Calculated properties

According to PET-OMat-S (machine-learned potential), ZrNbCAs (P-3m1) has an elastic constant C44 of 144.4 GPa, a Poisson's ratio (Hill average) of 0.246, a longitudinal speed of sound in a polycrystal of 6.689 km/s, a transverse speed of sound in a polycrystal of 3.881 km/s and an elastic Debye temperature of 514.6 K.